Computed values

At the PET-MAD-S 1.6 (machine-learned potential) level, CdHg3S2TeSe (Amm2) shows a heat of formation of -0.3 eV/atom. At the PBEsol level, monoclinic Hf₂FeCo₄Ni₂ (C2, #5) shows a heat of formation of -0.3 eV/atom. At the MS-PBEl level, tetragonal Cs₂TcBr₄I₂ (I4/mmm, #139) (remark: doubtful: it includes the strain energy of another functional's geometry) shows a heat of formation of -0.9 eV/atom. According to HSE06, hexagonal Ti₄BiN₂S (P6̄m2, #187) (remark: doubtful: it includes the strain energy of another functional's geometry) has a heat of formation of -1.3 eV/atom. At the PET-OMat-S (machine-learned potential) level, monoclinic Na₂BiInSe₄ (P2/m, #10) shows a heat of formation of -0.8 eV/atom. At the PET-MAD-S 1.6 (machine-learned potential) level, Ga6SbAs5 (P31m) shows a heat of formation of -0.4 eV/atom. According to rVV10, Sc2Ge3S3Te3 (R3m) has a heat of formation of -0.8 eV/atom. At the rev-vdW-DF2 level, orthorhombic TaPd₂ (Immm, #71) (remark: doubtful: it includes the strain energy of another functional's geometry) shows a heat of formation of -0.5 eV/atom. According to BEEF-vdW, cubic TiAuZn₂ (F4̄3m, #216) (remark: doubtful: it includes the strain energy of another functional's geometry) has a heat of formation of -0.2 eV/atom. At the HSE06+D3(BJ) level, a sheet of PtSnV2Se8 (C2/m) (1 layer) (remark: doubtful: it includes the strain energy of another functional's geometry) shows a heat of formation of -0.4 eV/atom. According to MACE-MPA-0 (machine-learned potential), rhombohedral La₈Ir₃ (R3̄, #148) has a heat of formation of -0.5 eV/atom. At the r2SCAN level, rhombohedral SrPdGa₂ (R3̄m, #166) shows a heat of formation of -0.6 eV/atom. At the vdW-DF-cx level, La3Rh2In3 (P-62m) (remark: doubtful: it includes the strain energy of another functional's geometry) shows a heat of formation of -0.6 eV/atom. According to r2SCAN+D3(BJ)-ATM, orthorhombic Sr₂OTe (Cmcm, #63) has a heat of formation of -2.5 eV/atom. According to rev-vdW-DF2, monoclinic Sb₂Ga₂STeSe₄ (Cm, #8) has a heat of formation of -0.3 eV/atom. According to LDA, tetragonal Ta₄GaB (P4/mcc, #124) (remark: doubtful: it includes the strain energy of another functional's geometry) has a heat of formation of -0.4 eV/atom. At the r2SCAN+D3(BJ) level, a 2D sheet of monoclinic NbVS₅ (P2₁/m, #11) (1 layer thick) shows a heat of formation of -1.0 eV/atom. Experimentally, AlAsO4 (P3121) has a formation enthalpy of -1431.1 kJ/mol (298.15 K). According to MACE-MPA-0 (machine-learned potential), AlAsO4 (Cmmm) has a heat of formation of -2.1 eV/atom. At the HSE06+D3(BJ) level, a 2D sheet of monoclinic HfZr₂Se₃Te₃ (Cm, #8) (1 layer thick) (remark: doubtful: it includes the strain energy of another functional's geometry) shows a heat of formation of -1.1 eV/atom. At the PBEsol level, monoclinic Mg₆ZnHg₃S₂Te₈ (Cm, #8) shows a heat of formation of -0.6 eV/atom. At the HSE06 level, hexagonal Ti₆BP₂ (P6̄2m, #189) (remark: doubtful: it includes the strain energy of another functional's geometry) shows a heat of formation of -1.1 eV/atom. According to r2SCAN+rVV10, monoclinic Pt₂SSe₃ (Pm, #6) has a heat of formation of -0.5 eV/atom. According to PET-OMAD-S (machine-learned potential), monoclinic Cs₂Pb₂IBr₅ (Cm, #8) has a heat of formation of -1.4 eV/atom. At the LDA level, Ag7Cu3 (P4mm) (remark: doubtful: it includes the strain energy of another functional's geometry) shows a heat of formation of 0.1 eV/atom.